* (100)-oriented TiO2/SnO2 superlattice in the rutile structure, 2 and 2 cation planes in turn, stress-free, space group Pc, the ideal rutile cell's axes: GGA-PBEsol (remark: not checked against measurements; the cell is polar, so this may be a frozen ferroelectric's response; undoped rutile TiO2 comes out much too soft) formal-charge ionic polarization 16.6 μC/cm2
* hydroxylated monoclinic ZrO2(-111), with 4.5 bridging OH per nm², O atom (in C7H12HfNO; bonded to H and Hf, and to Zr of the surface; accepting an H bond from O) of the adsorbed product of the step O-Hf(C5H5)(NMe2)2* + H2O → O-Hf(C5H5)(NMe2)(OH)* + HNMe2 (earlier: HfCp(NMe2)3 binds at O-H and loses NMe2 as HNMe2), coverage 0.75 per nm²: PBEsol ΔSCF on r2SCAN+rVV10 geometries (remark: not checked against measurements; the product may have lower forms) ΔBE(O 1s) vs. gas-phase H2O (reference O bonded to 2 H) -3.14 eV
* AlCl3 adsorbate on a clean GaSb(110) substrate, coverage 0.63 per nm², intact: HSE06-D3//r2SCAN+rVV10 (remark: the same calculation in r2SCAN+rVV10 missed its lab check; counts from the monomer, though the vapour can be largely dimers) adsorption energy (negative if bound) -2.11 eV
* a-InGaZnO (In:Ga:Zn = 2:1:3), O atom (bonded to 1 In, 1 Ga and 1 Zn at 1.82 to 2.17 Å), defect-free, quenched sample 2: LAK on r2SCAN geometries (remark: such values missed their lab check; a learned potential made the glass; the sign means little, as η is near 1) ¹⁷O QCC (C_Q) 3.46 MHz
* isolated neutral P–Ta diatomic system, lowest electronic state found: scalar-relativistic r2SCAN E_HOMO at R = 1.2 Å -3.94 eV, E_HOMO at R = 1.3 Å -4.12 eV, E_HOMO at R = 1.4 Å -3.76 eV, E_HOMO at R = 1.5 Å -4.55 eV, E_HOMO at R = 1.6 Å -5.03 eV, E_HOMO at R = 1.8 Å -5.32 eV
* surface step RuH2(PF3)(ads) → RuH2(ads) + PF3(ads) on CsCl-structured RuSi(110) with mixed Ru/Si termination: harmonic transition-state theory on rev-vdW-DF2 (remark: this method missed its lab check on barriers; no saddle was found on the path) decadic logarithm of the forward rate coefficient in s⁻¹ at 200 °C 6.7, decadic logarithm of the forward rate coefficient in s⁻¹ at 300 °C 8.0, decadic logarithm of the forward rate coefficient in s⁻¹ at 400 °C 8.8, log10 of the reverse reaction rate per site in s⁻¹ at unit coverages and 300 °C 9.1
* CH2CHCH adsorbed on Si-terminated MnP-type RhSi(011) (axes b < a < c): rev-vdW-DF2 nearest-neighbour C_ads–Si_surf distance 1.88 Å, nearest-neighbour C_ads–Rh_surf distance 2.31 Å, d(C–H) in the adsorbate 1.10 Å, length of the longest C-C bond within the adsorbed species 1.50 Å
* a-Ta2O5 with a surface OH coverage of 4.7 per nm², reaction [C4H9S]* + MoCl5 → Cl* + [C4H9S]MoCl4 at a full inhibitor layer of butanethiol (bound by BuSH + OH* → C4H9S* + H2O; 3.1 per nm²), 1.27 nm² cell, gas at 10 Pa: transition-state theory on rev-vdW-DF2//r2SCAN+rVV10 (remark: not checked against measurements; a higher saddle may lie on the way; from a constrained structure, not a true saddle; in the adsorbed product the ligand only bridges to the surface; one patch of a glass that a learned potential made; other bonds change too; the products lie above the transition state; the separated products may be too high; the slab has a lower form; with estimated vibrations) lg(r_net / s⁻¹) per site, competing pathways excluded, T = 250 °C 4.1, lg(r_net / s⁻¹) per site, competing pathways excluded, T = 400 °C 4.1, lg(r_net / s⁻¹) per site, competing pathways excluded, T = 550 °C 4.0
* the gas-phase ligand exchange CrO2Cl2 + Si2H6 → CrH(O)2Cl + SiH3SiH2Cl: transition-state theory with Eckart tunneling on CCSD(T)//ωB97X-D3(BJ) (remark: not checked against measurements; its basis overbinds saddles with such heavy atoms, so the barrier is probably too low) decadic logarithm of the reaction rate constant in cm³ per molecule per second at 100 °C in the high-pressure limit -27.4, decadic logarithm of the reaction rate constant in cm³ per molecule per second at 200 °C in the high-pressure limit -24.6, decadic logarithm of the reaction rate constant in cm³ per molecule per second at 300 °C in the high-pressure limit -22.7, decadic logarithm of the reaction rate constant in cm³ per molecule per second at 400 °C in the high-pressure limit -21.4
* (10-14) NiCl2 surface, reaction Ni(dmpe)* + 2 Cl* → Ni vacancy + NiCl2(dmpe)(g) (dmpe = 1,2-bis(dimethylphosphino)ethane) at a top Ni atom (originally bonded to 5 Cl), 1.44 nm² cell: r2SCAN+rVV10 (remark: not checked against measurements; another spin state is close in energy) energy change on desorption of the etch product 3.04 eV
* the reaction SiH2Cl* → SiH2* + Cl* on Mo(111): optB88-vdW//rev-vdW-DF2 (remark: not checked against measurements) ΔE_rxn (species adsorbed separately) -0.75 eV
* aqueous half-reaction [CeF6]²⁻ + e⁻ ⇌ [CeF6]³⁻: ωB97M-V/SMD//B3LYP-D4 with 12 explicit outer waters (remark: the method's mean absolute error on like measurements is 0.19 V) E°_red (vs. SHE) 0.73 V
* amorphous InGaZnO4 surface at a coverage of 6.9 OH per nm², Mg atom (bonded to 5 O of the surface) of the adsorbed product of the step O-H* + O-Mg(C5H5)* → (O)2Mg* + CpH (earlier: MgCp2 binds at O-H and loses Cp as CpH), coverage 0.86 per nm²: PBEsol ΔSCF on r2SCAN+rVV10 geometries (remark: not checked against measurements; one small patch, and a learned potential made the glass; the surface is metastable, as it has a lower form; the product may have lower forms) core-level Mg 2p3/2 binding-energy shift (relative to Mg bonded to 10 C in gaseous MgCp2) -1.56 eV
* Ga-Zn-O in the amorphous phase (Ga:Zn at. ratio 1:1), O atom (neighbours Ga at 1.85 Å (which has 4 O), Zn at 1.98 Å (4 O), Zn at 2.05 Å (5 O); H at 2.24 Å; 2.24 Å from the defect) at interstitial H (charge 0; as H on metal; nearest metals Zn at 1.7 Å, Zn at 1.9 Å, Ga at 3.1 Å, Zn at 3.4 Å and Ga at 3.6 Å): HSE06 on r2SCAN geometries (remark: a learned potential made the glass; the structure isn't a minimum in HSE06; this form is never the stable one in HSE06) l = 0 component of the spin population in the atom's PAW augmentation sphere 0.008 electrons, p-orbital spin population in the atom's PAW sphere 0.200 electrons
* a free-standing (100) film of 6 cation layers cut from monoclinic (P21/c) HfO2, with 1 × (O added as a peroxide) on each face per 27 Å² cell: r2SCAN+rVV10 (remark: not checked against measurements; the k-mesh can miss a band edge) ionisation energy on the higher-vacuum-level side 7.70 eV, IE (lower-E_vac face) 6.78 eV, electron affinity referenced to the higher of the slab's two vacuum levels 4.43 eV, electron affinity (EA) on the lower-vacuum-level side 3.51 eV, calculated band gap Eg (counting any surface states) 3.27 eV
* the aqueous cleavage of the Ge-O bond of Ge(OH)3-OSi(OH)3 (a cluster model of SiGe's oxide) by acid hydrolysis with H3O⁺, 3 further explicit waters, etchant at 1 mol/L, associative path: ωB97M-V/SMD//B3LYP-D4 (remark: this method missed its lab check; the change with temperature is unreliable; probably too high, as the hydronium must stay beside the bond) ΔG‡ at 80 °C (maximum rise in G from the reactants or any prior minimum) 76.6 kJ mol⁻¹, log₁₀(k_TST/s⁻¹) per bond (80 °C, [etchant] = 1 M) 1.5, ΔG‡ at 160 °C (maximum rise in G from the reactants or any prior minimum) 96.1 kJ mol⁻¹, log₁₀(k_TST/s⁻¹) per bond (160 °C, [etchant] = 1 M) 1.4
* clean (0001) surface of ruthenium, reaction Hthd → C11H19O2* + H* (by C-H scission; Hthd = 2,2,6,6-tetramethyl-3,5-heptanedione (enol)), 1.57 nm² cell: r2SCAN+rVV10 (remark: this method missed its lab check on barriers) transition-state energy relative to the adsorbed state 0.51 eV, transition-state energy relative to the separated reactants -1.95 eV
* a-Al2O3 on bixbyite-type In2O3(001), added F atom (bonded to 2 In at 2.10 to 2.38 Å with an angle of 100°; 0.3 Å into the bixbyite In2O3 from the interface) at an O vacancy with added 2 F (charge 0; 0.8 Å into the amorphous Al2O3 from the interface) in a stack: r2SCAN ΔSCF on HSE06 geometries (remark: atoms' shifts narrowly missed their lab check; one small model of the interface; includes a wider rearrangement of the stack) core-level F 1s binding energy (from the valence band maximum of bixbyite In2O3, calibrated to one measured line) 682.12 eV
* Al substituting for Hf at the 180° domain wall on (110) in ferroelectric orthorhombic (Pca2_1) Hf0.5Zr0.5O2, with the tetragonal pattern reversed and the polar layers in register, cations ordered in planes that alternate along c, charge -1, defect at (0, 0, 0) of the non-polar parent's cell, one defect per 74 Å² of wall, wall moving with oxygen crossing the cation plane: LDA on r2SCAN+rVV10 geometries (remark: not checked against measurements; depends on the cell's width; uncorrected for its images' field, which can attract the wall) migration barrier for the domain-wall step through the defect, easier direction 0.198 eV, harder-direction activation barrier for a domain-wall step across the defect 0.331 eV, overall activation energy for the domain wall to cross the defect, easier direction 0.352 eV, highest overall energy barrier for domain-wall motion past the defect in the harder direction 0.410 eV
* bond cleavage in C2H5* yielding C2H4* and H* on the Co/Si-terminated (100) facet of CoSi decorated with Si adatoms at 15.4 nm⁻², 1.17 nm² cell: harmonic transition-state theory on optB88-vdW//rev-vdW-DF2 (remark: the same calculation in rev-vdW-DF2 missed its lab check on clean surfaces' barriers; the surface itself rearranges; the layer rearranges into a higher form than its reference, and a lower one may exist) decadic logarithm of the forward rate coefficient in s⁻¹ at 200 °C -3.7, decadic logarithm of the forward rate coefficient in s⁻¹ at 300 °C -0.8, decadic logarithm of the forward rate coefficient in s⁻¹ at 400 °C 1.2, log10 of the reverse reaction rate per site in s⁻¹ at unit coverages and 300 °C -2.1
* SiH2F adsorbed on Si/Ti-terminated Ti5Si3(0001): rev-vdW-DF2 (remark: the program warned about an electronic state) Bader charge on the adsorbate (net) -0.78 e, work function change upon adsorption at one adsorbate per 1.44 nm² 0.24 eV, highest-frequency harmonic mode of the adsorbate 1649 cm⁻¹
* isolated neutral Na–In diatomic system, lowest electronic state found, spin-unrestricted: scalar-relativistic ωB97M-V (remark: unlike r2SCAN's) net number of unpaired electrons at 0.4 Å 0.00, net number of unpaired electrons at 2.6 Å 0.00
* polar orthorhombic (Pca21) ZrO2 with Sc on 6.25% of the cation sites and compensating vacancies on 1.56% of the O sites, (001) film at -1% biaxial strain, one quasi-random Zr30Sc2O63 cell: r2SCAN+rVV10 (remark: not checked against measurements) a-axis lattice constant 5.208 Å, b-axis lattice constant 5.009 Å, c-axis lattice parameter 5.127 Å
* gas-phase protolysis MoO2Br2 + (CH3)2NNH2 → MoO2(CH3N(CH3)NH)Br + HBr: ωB97X-D3(BJ) d(Mo-Br) for the reacting bond of reactant 1 2.38 Å, MBO of the reacting Mo–Br bond in reactant 1 1.03, Hirshfeld charge of Mo in the first reactant 0.83 e, separation between the H and N atoms of the second reactant's reacting bond 1.01 Å, Mayer bond index for the H-N bond that reacts in the second reactant 0.99